Computed values

compound & space group & case & functional & remark & result \\
\hline
ScCd$_3$ & P6$_3$/mmc & after r2SCAN structural relaxation & LAK & - & ballistic conductance per area (across the (0001) plane) 0.533 ×10¹⁵ S/m²; ballistic conductance per area (across the (10-10) plane) 0.490 ×10¹⁵ S/m²; ballistic conductance per area (across the (11-20) plane) 0.499 ×10¹⁵ S/m²; ballistic conductance per area (across the (10-11) plane) 0.528 ×10¹⁵ S/m² \\
AlN(0001) with three NH$_2$ and one NH$_3$ per four surface Al atoms & - & reaction N-H* + MoO2Cl2 → N-MoOCl2(OH)*, at a gas pressure of 10 Pa, in a 1.00 nm² simulation cell & transition-state theory on rev-vdW-DF2//r2SCAN+rVV10 & this method missed its lab check on sticking probabilities; a higher saddle may lie on the way; includes a surface proton's move; other bonds change too; the polar slab has an unscreened field; with estimated vibrations & log10 of the rate constant of the reaction from the adsorbed state in s⁻¹ (250 °C) 9.9 \\
diamond (carbon) & - & Y$_{\mathrm{C}}$, charge-neutral paramagnetic centers with 1 unpaired electron, N$_{def}$ = 1×10^20 cm^-3 & PBEsol (partly with r2SCAN force constants) + T-matrix and Boltzmann transport & the same calculation in r2SCAN missed its lab check; leaves out scattering by the defect's spin or reorientation; from a small supercell, whose images affect the defect strongly; rough, as an atom is too loosely held to be harmonic; rough, as its distortion may be an artifact of one k-point & lattice thermal conductivity at 300 K (with only the defect's mass change) 570 W/(m K); lattice thermal conductivity at 300 K (with only the defect's force-constant change) 331 W/(m K) \\
a-InGaZnO$_4$ at a low density of 4.75 g/cm³ & - & O atom (neighbours Zn at 1.99 Å (which has 3 O), Zn at 2.05 Å (3 O), In at 2.16 Å (5 O), In at 2.17 Å (5 O); 2.8 Å from the defect) at an O vacancy (charge 0; the missing O was bonded to 1 In and 3 Zn; nearest metals Zn at 1.6 Å, In at 1.6 Å, Zn at 2.3 Å, Zn at 3.0 Å and Zn at 3.1 Å) & LAK ΔSCF on r2SCAN geometries & not checked against measurements; a learned potential made the glass; includes a lasting rearrangement of the glass & core-level O 1s binding-energy shift (relative to its element's mean in the defect-free film) 0.09 eV \\
3-hexyne adsorbed on bare Cu2O(111) & - & non-dissociative adsorption, θ = 0.81 nm⁻² & ωB97M-V//r2SCAN+rVV10 & the surface is metastable, as it has a lower form; a bond of the surface opens & adsorption energy (negative if bound) -1.78 eV \\
beta-silicon nitride & P6$_3$/m & Re$_{\mathrm{Si}}$, M$_{tot}$ = 1 μ_B at q = -4, M$_{tot}$ = 2 μ_B at q = -5, metastable state at q = -5 & DFT (r2SCAN) & one charge is never the lowest (negative U); an unsure charge correction; one charge would lose its carrier to a band & mass-weighted displacement ΔQ between the charge states (-4/-5) 4.09 amu^½ Å; largest displacement of an atom between the charge states (-4/-5) 0.53 Å \\
t-phase HfO$_2$ (space group P42/nmc) with 6.25 cation% Ti & - & in-plane lattice fixed to the polar phase's (111) plane at -2% biaxial strain, most stable orientation of this phase, one Hf$_{30}$Ti$_2$O$_{64}$ special quasirandom structure & r2SCAN+rVV10 & not checked against measurements; the tetragonal cell is distorted, and is tetragonal only on average & mean optical permittivity 4.72 \\
substitutional fluorine impurity (F_O) in an amorphous oxide of In and Ga in the atomic ratio 3:1 & - & on O site, pre-defect bond distances 1.97 Å to Ga and 2.12/2.19/2.32 Å to In, E$_C$ − E$_F$ = 0, w.r.t. ½F$_2$ and ½O$_2$ & HISS & a learned potential made the glass; not checked against measurements; one site in one model & formation energy (charge +1) -1.29 eV; formation energy (charge -1) 0.67 eV \\
V_O near the interfaces of a Hf$_{0.5}$Zr$_{0.5}$O$_2$/SiO$_2$ bilayer on Si(001) & - & 1.7 Å into the amorphous SiO2 from interface 3, the second interface of SiO2 with Hf0.5Zr0.5O2, at a site bonded to 2 Si, Fermi level at the VBM of Si, against O2 molecules & DFT (r2SCAN) & one site in one model; not converged with the cell's size; not checked against measurements & formation energy (charge +2) 6.50 eV \\
OH⁻ attack on a Si(CH$_3$)(NH$_2$)$_2$-NHSiH$_3$ cluster representing SiCN with Si–N bond rupture in aqueous medium & - & extra explicit waters: 3, etchant: 1 M, mechanism: associative & ωB97M-V/C-PCM//B3LYP-D4 & this method missed its lab check & Gibbs energy of the reactant complex relative to the separated reactants (25 °C) 34.9 kJ/mol; Gibbs energy of the first transition state relative to the separated reactants (Si-O forms, 25 °C) 66.3 kJ/mol; Gibbs energy of the intermediate relative to the separated reactants (adduct, 25 °C) 57.4 kJ/mol; Gibbs energy of the second transition state relative to the separated reactants (Si-N breaks and H transfer, 25 °C) 86.6 kJ/mol; Gibbs energy of the product complex relative to the separated reactants (25 °C) -14.7 kJ/mol \\
unsupported 6-cation-layer (010) slab cleaved from ferroelectric o-Hf$_{0.5}$Zr$_{0.5}$O$_2$ (Pca21) & - & polar along c, Hf and Zr ordered in alternate layers, after adsorption of 2 H$_2$O on each face of the 27 Å² cell & HSE06 on r2SCAN+rVV10 geometries & not checked against measurements; sensitive to the arrangement of H; the k-mesh can miss a band edge & ionisation energy (mean of both faces) 7.86 eV; electron affinity (mean of both faces) 2.09 eV; computed band gap (counting any surface states) 5.77 eV \\
gaseous SeMe(OEt) & - & - & PBE0-D3(BJ) & - & Se-C distance (centre to ligand) 1.934 Å; Se-O distance (centre to ligand) 1.796 Å; intrinsic atomic orbital charge on the central Se 0.41 e; Bader charge on the central Se 0.57 e \\